DFT results

An O atom (bonded to 1 In and 2 Zn; 3.09 Å from the defect) at an O vacancy holding one H (charge +1; as H on metal; the missing O was bonded to 2 In and 1 Zn; nearest metals In at 2.0 Å, Zn at 2.1 Å, In at 2.2 Å, In at 3.1 Å and Zn at 3.7 Å) in amorphous In-Zn mixed oxide with a molar In-to-Zn ratio of 1:1 was studied in HSE06 on r2SCAN geometries (remark: such values missed their lab check; a learned potential made the glass), where its quadrupole coupling C_Q of ¹⁷O equals 4.49 MHz.
Within LAK on r2SCAN geometries, an O atom (bonded to 1 In, 2 Ga and 1 Zn at 1.83 to 2.65 Å) in amorphous InGaZnO4 of low density (5.24 g/cm³) (defect-free, quenched sample 8) (remark: such values missed their lab check; a learned potential made the glass) is found to have a quadrupole coupling C_Q of ¹⁷O of -3.01 MHz.
An O atom (bonded to 4 In; 3.02 Å from the defect) at interstitial H (charge +1; as a hydroxyl; nearest metals Zn at 2.5 Å, In at 2.6 Å, In at 2.7 Å, In at 2.9 Å and In at 3.2 Å) in a-InGaZnO (In:Ga:Zn = 2:1:1) was studied in r2SCAN (remark: such values missed their lab check; a learned potential made the glass), where its quadrupole coupling C_Q of ¹⁷O equals 2.80 MHz and its field-gradient asymmetry η equals 0.16.
An O atom (bonded to 4 In at 2.16 to 2.26 Å) in amorphous In-Ga-Zn oxide (In:Ga:Zn = 4:2:3) (defect-free, quenched sample 2) was studied in r2SCAN (remark: such values missed their lab check; a learned potential made the glass), where its quadrupole coupling C_Q of ¹⁷O equals 2.44 MHz and its field-gradient asymmetry η equals 0.58.
An O atom (bonded to 2 Ga and 2 Zn at 1.89 to 2.12 Å) in amorphous In-Ga-Zn oxide (In:Ga:Zn = 1:3:2) (defect-free, quenched sample 3) was studied in HSE06 on r2SCAN geometries (remark: such values missed their lab check; a learned potential made the glass), where its quadrupole coupling C_Q of ¹⁷O equals -3.83 MHz.
An O atom (bonded to 2 In and 1 Zn; to 2 In, 1 Ga and 1 Zn without the defect; 2.02 Å from the defect) at an O vacancy (charge +2; the missing O was bonded to 3 In and 1 Zn; nearest metals Zn at 1.9 Å, In at 2.3 Å, In at 2.4 Å, In at 2.6 Å and In at 3.4 Å) in amorphous In-Ga-Zn oxide (In:Ga:Zn = 3:1:2) was studied in HSE06 on r2SCAN geometries (remark: such values missed their lab check; a learned potential made the glass; includes a lasting rearrangement of the glass; the sign means little, as η is near 1), where its quadrupole coupling C_Q of ¹⁷O equals 4.08 MHz.
An O atom (bonded to 3 In and 1 Zn; 3.70 Å from the defect) at an O vacancy (charge +2; the missing O was bonded to 1 In and 3 Zn; nearest metals Zn at 2.0 Å, Zn at 2.3 Å, In at 2.6 Å, Zn at 2.7 Å and Zn at 3.3 Å) in amorphous In-Zn oxide (In:Zn = 1:3) was studied in r2SCAN (remark: such values missed their lab check; a learned potential made the glass), where its quadrupole coupling C_Q of ¹⁷O equals 2.56 MHz and its field-gradient asymmetry η equals 0.39.
Within r2SCAN, an O atom (bonded to 2 In, 1 Ga and 1 Zn at 2.00 to 2.28 Å) in a-InGaZnO (In:Ga:Zn = 1:1:2) (defect-free, melt-quenched sample 6) (remark: such values missed their lab check; a learned potential made the glass) is found to have a quadrupole coupling C_Q of ¹⁷O of 2.35 MHz and a field-gradient asymmetry η of 0.29.
Within LAK on r2SCAN geometries, an O atom (bonded to 3 In; 3.72 Å from the defect) at an O vacancy (charge +2; the missing O was bonded to 2 In and 2 Zn; nearest metals In at 2.2 Å, In at 2.3 Å, Zn at 2.4 Å, Zn at 2.8 Å and Zn at 3.0 Å) in a-InGaZnO (In:Ga:Zn = 3:1:1) (remark: such values missed their lab check; a learned potential made the glass) is found to have a quadrupole coupling C_Q of ¹⁷O of 4.78 MHz.
An O atom (bonded to 2 Ga and 1 Zn; 2.57 Å from the defect) at an O vacancy holding one H (charge -1; as H on metal; the missing O was bonded to 2 Ga and 2 Zn; nearest metals Ga at 1.3 Å, Zn at 1.8 Å, Zn at 2.1 Å, Zn at 3.2 Å and Zn at 3.4 Å) in amorphous Ga-Zn oxide (Ga:Zn = 1:1) was studied in HSE06 on r2SCAN geometries (remark: such values missed their lab check; a learned potential made the glass; metals trap two of the electrons, and in HSE06 such forms are almost never as stable as charge +1), where its quadrupole coupling C_Q of ¹⁷O equals 4.48 MHz.
An O atom (bonded to 2 Ga and 1 Zn at 1.79 to 2.02 Å) in a-InGaZnO (In:Ga:Zn = 2:2:1) (defect-free, melt-quenched sample 7) was studied in r2SCAN (remark: such values missed their lab check; a learned potential made the glass), where its quadrupole coupling C_Q of ¹⁷O equals 5.34 MHz and its field-gradient asymmetry η equals 0.44.
Within r2SCAN, an O atom (bonded to 2 In and 2 Ga; 3.90 Å from the defect) at interstitial H (charge +1; as a hydroxyl; nearest metals In at 2.5 Å, In at 2.6 Å, Ga at 2.6 Å, In at 2.6 Å and In at 2.7 Å) in amorphous In-Ga mixed oxide with a molar In-to-Ga ratio of 2:1 (remark: such values missed their lab check; a learned potential made the glass) is found to have a quadrupole coupling C_Q of ¹⁷O of 2.00 MHz and a field-gradient asymmetry η of 0.14.
An O atom (bonded to 2 In and 1 Ga at 1.83 to 2.13 Å) in amorphous In-Ga oxide (In:Ga = 1:2) (defect-free, quenched sample 1) was studied in r2SCAN with semicore states (remark: such values missed their lab check; a learned potential made the glass), where its quadrupole coupling C_Q of ¹⁷O equals 5.88 MHz.
An O atom (bonded to 1 In, 1 Ga and 2 Zn at 1.86 to 2.28 Å) in amorphous In-Ga-Zn oxide (In:Ga:Zn = 1:1:4) (defect-free, quenched sample 4) was studied in HSE06 on r2SCAN geometries (remark: such values missed their lab check; a learned potential made the glass), where its quadrupole coupling C_Q of ¹⁷O equals -2.21 MHz.
An O atom (bonded to 1 In and 3 Zn; 2.71 Å from the defect) at interstitial H (charge -1; as H on metal; nearest metals Zn at 1.7 Å, Zn at 1.9 Å, In at 2.5 Å, Zn at 2.6 Å and Zn at 2.7 Å) in amorphous In-Zn mixed oxide with a molar In-to-Zn ratio of 1:5 was studied in r2SCAN (remark: such values missed their lab check; a learned potential made the glass; usually not the lowest form at this charge), where its quadrupole coupling C_Q of ¹⁷O equals -2.19 MHz and its field-gradient asymmetry η equals 0.41.
Within r2SCAN, an O atom (bonded to 3 In; 2.56 Å from the defect) at an O vacancy holding one H (charge -1; as H on metal; the missing O was bonded to 3 In; nearest metals In at 1.5 Å, In at 2.1 Å, In at 2.4 Å, Zn at 2.4 Å and In at 3.6 Å) in amorphous In-Zn mixed oxide with a molar In-to-Zn ratio of 2:1 (remark: such values missed their lab check; a learned potential made the glass; it may ionize in a larger cell; metals trap two of the electrons, and in HSE06 such forms are almost never as stable as charge +1; includes a lasting rearrangement of the glass) is found to have a quadrupole coupling C_Q of ¹⁷O of 5.58 MHz and a field-gradient asymmetry η of 0.39.
An O atom (of a hydroxyl; neighbours In at 2.24 Å (which has 6 O), In at 2.32 Å (3 O), In at 2.38 Å (6 O); H at 0.984 Å; 0.98 Å from the defect) at interstitial H (charge -1; as a hydroxyl; nearest metals In at 2.4 Å, In at 2.5 Å, In at 2.6 Å, In at 2.9 Å and In at 3.1 Å) in a-InGaZnO (In:Ga:Zn = 10:1:1) was studied in r2SCAN (remark: such values missed their lab check; a learned potential made the glass; it may ionize in a larger cell; metals trap two of the electrons, and in HSE06 such forms are almost never as stable as charge +1), where its quadrupole coupling C_Q of ¹⁷O equals -5.15 MHz and its field-gradient asymmetry η equals 0.29.
Within HSE06 on r2SCAN geometries, an O atom (bonded to 4 Zn; 3.90 Å from the defect) at an O vacancy (charge 0; the missing O was bonded to 4 Zn; nearest metals Zn at 1.5 Å, Zn at 1.6 Å, Zn at 2.3 Å, Zn at 2.4 Å and Zn at 3.6 Å) in amorphous Ga-Zn mixed oxide with a molar Ga-to-Zn ratio of 1:5 (remark: such values missed their lab check; a learned potential made the glass) is found to have a quadrupole coupling C_Q of ¹⁷O of -1.99 MHz.
Within r2SCAN, an O atom (bonded to 4 Ga; 3.23 Å from the defect) at an O vacancy (charge 0; the missing O was bonded to 4 Ga; nearest metals Ga at 1.4 Å, Ga at 2.0 Å, Ga at 2.1 Å, Ga at 2.2 Å and Ga at 3.4 Å) in amorphous Ga₂O₃ (remark: such values missed their lab check; a learned potential made the glass) is found to have a quadrupole coupling C_Q of ¹⁷O of -2.11 MHz and a field-gradient asymmetry η of 0.76.
An O atom (bonded to 2 In and 1 Ga; 3.34 Å from the defect) at an O vacancy (charge +2; the missing O was bonded to 2 In and 1 Ga; nearest metals In at 2.1 Å, In at 2.4 Å, Ga at 2.6 Å, Ga at 3.6 Å and In at 3.7 Å) in amorphous In-Ga oxide (In:Ga = 1:1) was studied in LAK on r2SCAN geometries (remark: such values missed their lab check; a learned potential made the glass; includes a lasting rearrangement of the glass), where its quadrupole coupling C_Q of ¹⁷O equals 3.67 MHz.
An O atom (bonded to 1 Ga and 3 Zn at 1.83 to 2.07 Å) in amorphous Ga-Zn mixed oxide with a molar Ga-to-Zn ratio of 1:2 (defect-free, melt-quenched sample 1) was studied in r2SCAN (remark: such values missed their lab check; a learned potential made the glass), where its quadrupole coupling C_Q of ¹⁷O equals 1.54 MHz and its field-gradient asymmetry η equals 0.84.
Within LAK on r2SCAN geometries, an O atom (bonded to 2 In and 1 Zn; to 1 In and 3 Zn without the defect; 3.82 Å from the defect) at interstitial H (charge -1; as a hydroxyl; nearest metals Zn at 2.4 Å, In at 2.5 Å, Zn at 2.7 Å, Zn at 2.7 Å and In at 2.9 Å) in a-InGaZnO (In:Ga:Zn = 2:1:2) (remark: such values missed their lab check; a learned potential made the glass; metals trap two of the electrons, and in HSE06 such forms are almost never as stable as charge +1; includes a lasting rearrangement of the glass) is found to have a quadrupole coupling C_Q of ¹⁷O of 4.48 MHz.
An O atom (bonded to 1 In and 3 Zn; 2.86 Å from the defect) at interstitial H (charge +1; as a hydroxyl; nearest metals Zn at 2.4 Å, Zn at 2.6 Å, Zn at 2.6 Å, Zn at 2.6 Å and Zn at 2.7 Å) in amorphous In-Zn oxide (In:Zn = 1:2) was studied in HSE06 on r2SCAN geometries (remark: such values missed their lab check; a learned potential made the glass; the structure isn't a minimum in HSE06), where its quadrupole coupling C_Q of ¹⁷O equals -2.12 MHz.
Within r2SCAN, an O atom (bonded to 3 In at 1.97 to 2.12 Å) in amorphous In₂O₃ (defect-free, melt-quenched sample 4) (remark: such values missed their lab check; a learned potential made the glass) is found to have a quadrupole coupling C_Q of ¹⁷O of 5.25 MHz and a field-gradient asymmetry η of 0.60.
An O atom (bonded to 4 In; to 3 In and 1 Zn without the defect; 2.59 Å from the defect) at an O vacancy holding two H (charge 0; as two H on metals; the missing O was bonded to 3 In and 1 Zn; nearest metals In at 2.0 Å, In at 2.5 Å, Zn at 2.5 Å, In at 2.7 Å and In at 2.8 Å) in a-InGaZnO (In:Ga:Zn = 5:1:3) was studied in HSE06 on r2SCAN geometries (remark: such values missed their lab check; a learned potential made the glass; includes a lasting rearrangement of the glass), where its quadrupole coupling C_Q of ¹⁷O equals 4.13 MHz.
Within HSE06 on r2SCAN geometries, an O atom (bonded to 1 In, 1 Ga and 1 Zn; 2.60 Å from the defect) at an O vacancy holding one H (charge +1; as H on metal; the missing O was bonded to 1 In, 1 Ga and 1 Zn; nearest metals Ga at 1.8 Å, In at 2.0 Å, Zn at 2.8 Å, In at 3.4 Å and Zn at 3.7 Å) in a-InGaZnO (In:Ga:Zn = 5:1:6) (remark: such values missed their lab check; a learned potential made the glass) is found to have a quadrupole coupling C_Q of ¹⁷O of 5.18 MHz.
An O atom (bonded to 2 In and 1 Ga; 2.92 Å from the defect) at an O vacancy holding one H (charge +1; as H on metal; the missing O was bonded to 1 In, 2 Ga and 1 Zn; nearest metals Ga at 1.8 Å, Ga at 2.1 Å, In at 2.2 Å, Zn at 2.4 Å and Zn at 3.6 Å) in a-InGaZnO (In:Ga:Zn = 1:2:1) was studied in LAK on r2SCAN geometries (remark: such values missed their lab check; a learned potential made the glass), where its quadrupole coupling C_Q of ¹⁷O equals 3.92 MHz.
An O atom (bonded to 2 Ga and 2 Zn; 3.15 Å from the defect) at interstitial H (charge +1; as a hydroxyl; nearest metals Ga at 2.4 Å, Zn at 2.5 Å, Zn at 2.5 Å, Ga at 2.7 Å and Ga at 2.8 Å) in amorphous Ga-Zn oxide (Ga:Zn = 2:1) was studied in LAK on r2SCAN geometries (remark: such values missed their lab check; a learned potential made the glass), where its quadrupole coupling C_Q of ¹⁷O equals 4.50 MHz.
An O atom (bonded to 4 Zn; 2.53 Å from the defect) at interstitial H (charge -1; as H on metal; nearest metals Ga at 1.6 Å, Zn at 2.0 Å, Zn at 2.1 Å, Zn at 3.2 Å and Zn at 3.3 Å) in amorphous In-Ga-Zn oxide (In:Ga:Zn = 1:3:6) was studied in HSE06 on r2SCAN geometries (remark: such values missed their lab check; a learned potential made the glass; usually not the lowest form at this charge), where its quadrupole coupling C_Q of ¹⁷O equals 1.54 MHz.